{"compound": "Mo(cht)(CO)2* on a-Si3N4 (4.3 NH2 and 4.3 NH per nm²), formed via Mo(cht)(CO)3 → Mo(cht)(CO)2* + CO", "system": "reaction Mo(cht)(CO)2* + H2 → MoH(CO)2(cht·H)*, 1.16 nm² cell, gas at 10 Pa", "method": "transition-state theory on optB88-vdW//r2SCAN+rVV10", "remark": "not checked against measurements; a lower path may exist; its edge-sharing tetrahedra may be unusually reactive; one patch of a glass that a learned potential made; the slab has a lower form", "log10 of the first-order rate constant for reaction of the adsorbed species, in s⁻¹, at 250 °C": -0.7}
{"compound": "copper (Cu)", "space_group": "Fm-3m", "system": "in compression along [110], other stresses relaxed", "method": "r2SCAN meta-GGA", "lowest phonon frequency at 4% compressive strain (small-supercell wavevectors, translational modes excluded, negative if imaginary) [THz]": 3.10, "lowest phonon frequency at 6% compressive strain (small-supercell wavevectors, translational modes excluded, negative if imaginary) [THz]": 2.77}
{"compound": "α-cristobalite SiO2(101) surface with 4.9 single silanol groups per nm²", "system": "band of the Hf-H stretch of HfH bonded to five C, N and O (one mode per cell) at the reacting site after the step O-Hf(C5H5)(NMe2)2* → O-HfH(C5H5)(NMe2)* + MeN=CH2 (earlier: HfCp(NMe2)3 binds at O-H and loses NMe2 as HNMe2), 1.6 nm² cell", "method": "rev-vdW-DF2", "remark": "such values missed their lab check in r2SCAN+rVV10; the product may have lower forms", "harmonic normal-mode frequency [cm⁻¹]": 1516}
{"compound": "bare (001) surface of C54-TiSi2", "system": "O atom (bonded to C, and to Si and Ti of the surface) of intact adsorbed EtCOOH, coverage 0.64 per nm²", "method": "r2SCAN+rVV10", "remark": "the thin slab distorts; the surface is metastable, as it has a lower form; a bond of the surface opens", "O–C bond length [Å]": 1.42, "d(O–Si_surf) [Å]": 1.82, "d(O–Ti_surf) [Å]": 2.32, "perpendicular height above the outermost heavy atom of the adsorbate-free substrate [Å]": 1.5}
{"compound": "amorphous InGaZnO4 surface with OH at an areal density of 6.9 nm⁻²", "system": "N atom (bonded to 2 C and Si) of intact adsorbed SiH(NMe2)3, coverage 0.86 per nm²", "method": "r2SCAN on r2SCAN+rVV10 geometries", "remark": "one small patch, and a learned potential made the glass; the surface is metastable, as it has a lower form; at best metastable, as a reacted form is lower", "ground-state q_Bader(N) [e]": -1.49, "q_Bader(N) with the core hole (hole charge included) [e]": -1.31, "increase in the adsorbate's Bader electron population with the core hole (an overestimate of the charge transfer)": 0.12}
{"compound": "alpha-aluminum(III) oxide", "system": "complex formed by a N dopant on an O site and a C dopant on an Al site, charge -1, spin 1/2, about C1 symmetry, nucleus: N with 1 C at 1.38 Å and 3 Al at 1.90 to 2.01 Å, part of the defect, 1.38 Å from the atom with the most spin", "method": "r2SCAN on HSE06 geometries", "remark": "this charge is never the stable one; in a test radical the isotropic part was over 25% off the all-electron value", "isotropic ¹⁴N hfcc [MHz]": 2.87, "axial part b of the ¹⁴N hyperfine interaction (A∥ = a_iso + 2b) [MHz]": 5.68}
{"compound": "TiO2 with a rutile-type crystal structure", "system": "(111) film strained 25% of the way to the lattice of IrO2, space group C2/m, the ideal rutile cell's axes a ≤ b", "method": "PBEsol on r2SCAN+rVV10 geometries", "remark": "this method missed its lab check; its symmetry isn't settled", "aa component of the electronic dielectric tensor": 7.39, "ε^∞_bb": 7.39, "optical-frequency dielectric constant for E ∥ c": 8.80}
{"compound": "I⁻ formation from gaseous BBrI by electron-induced ion-pair dissociation, leaving BBr⁺", "method": "ωB97M-V//ωB97X-D3(BJ)", "remark": "not checked against measurements", "thermochemical threshold at 0 K [eV]": 8.56}
{"compound": "amorphous gallium zinc oxide with an atomic Ga:Zn ratio of 1:2", "system": "Zn atom (neighbours O at 1.93, 2.07, 2.10 and 2.20 Å; nearest metal Ga at 2.86 Å; 1.91 Å from the defect) at an O vacancy (charge +1; the missing O was bonded to 2 Ga and 1 Zn; nearest metals Ga at 1.7 Å, Zn at 1.9 Å, Zn at 2.5 Å, Ga at 3.2 Å and Zn at 3.6 Å)", "method": "LAK on r2SCAN geometries", "remark": "not checked against measurements; a learned potential made the glass; the isotropic part lacks core polarization; this form is never the stable one in HSE06", "contact hyperfine coupling to the Zn-67 nucleus [MHz]": 83.0, "⁶⁷Zn hyperfine coupling A_xx (smallest-magnitude principal value) [MHz]": 74.0, "intermediate-magnitude principal component of the zinc-67 hyperfine interaction [MHz]": 78.0, "zinc-67 principal hyperfine parameter A of largest magnitude [MHz]": 98.0}
{"compound": "Si2ON2", "space_group": "Cmc21", "system": "interstitial Co, with the pure elements as reservoirs", "method": "HSE06 hybrid DFT", "remark": "a lower state may be missing; a hybrid suits this metal reservoir poorly; not checked against measurements", "E_f(q = -3, E_F = E_VBM) [eV]": 20.30}
{"compound": "monoclinic ZrO2", "space_group": "P21/c", "system": "Al on Zr's site, charge 0, spin 1/2, about C1 symmetry, nucleus: Zr with 7 O at 2.03 to 2.34 Å, 2.34 Å from the atom with the most spin", "method": "r2SCAN on HSE06 geometries", "remark": "a lower, rearranged state exists", "⁹¹Zr quadrupole coupling constant C_Q [MHz]": -33.3, "atomic spin population (Voronoi partitioning) [electrons]": -0.011}
{"compound": "gaseous SiHCl3⁻", "system": "doublet, anion of: trichlorosilane (TCS)", "method": "ωB97X-D3(BJ)", "Si–H interatomic distance [Å]": 1.486, "shortest distance from the central silicon atom to a ligand chlorine atom [Å]": 2.119, "longest Si–Cl distance from the central atom to a ligand [Å]": 2.270, "smallest angle between two Si–Cl bonds at the same Si atom [degrees]": 98, "widest Cl–Si–Cl angle [degrees]": 160, "smallest chlorine–silicon–hydrogen angle [degrees]": 94}
{"compound": "Mo at the Σ7 (0001) twist grain boundary in hcp Ru", "system": "one solute atom per 1.33 nm²", "method": "r2SCAN meta-GGA", "remark": "this method missed its lab check", "solute segregation energy to the lowest-energy site from a substitutional site in bulk Ru (negative if bound) [eV]": -0.14}
{"compound": "[TaF2(OH)4]⁻ dissolved in water", "system": "octahedral, singlet", "method": "ωB97M-V/SMD//B3LYP-D4 with 12 explicit outer waters", "summed IAO partial charge of the outer waters [e]": -0.20}
{"compound": "atomic Si adsorbate/Mo(111) system", "method": "r2SCAN+rVV10//rev-vdW-DF2", "remark": "the same calculation in rev-vdW-DF2 missed its lab check", "energy of formation from SiH4(g) and H2(g) [eV]": -2.07}
{"compound": "Cu4Si4Y3", "space_group": "Immm", "system": "r2SCAN structure, axes a < b < c", "method": "HSE06 + Boltzmann transport with a constant mean free path", "remark": "the same calculation in r2SCAN missed its lab check; so anisotropic that a polycrystal's value can lie far from the mean", "apparent carrier concentration from the magnitude of the mean Hall coefficient at 295 K [×10²² cm⁻³]": 0.872, "Hall-effect mobility at 295 K per nm of carrier mean free path [cm² V⁻¹ s⁻¹]": 2.34}